Calculated properties

According to DFT-r2SCAN, InCa6N5 in P63/mcm has an electron effective mass m_n* (density of states) of 0.39 mₑ, a conduction-band effective DOS at 300 K of 6e+18 cm⁻³, a splitting between the lowest and second-lowest conduction bands of 0.96 eV, an effective mass of holes of 5.2 mₑ, a m_h* (DOS) of 6.6 mₑ and an effective DOS N_v (T = 300 K) of 4.2e+20 cm⁻³.